Q: What does HSE06+D3(BJ) give for an O vacancy near the interface of amorphous HfO2 on monolayer WS2 (3.0 Å into the amorphous HfO2 from interface 2, at a site bonded to 4 Hf) (remark: one site in one model; shallow levels aren't counted; a nearby site is lower; a lower state of another sort isn't counted; a lower structure may be missing)?
A: The most stable charge state from VBM to CBM of ML WS₂ is 2 e.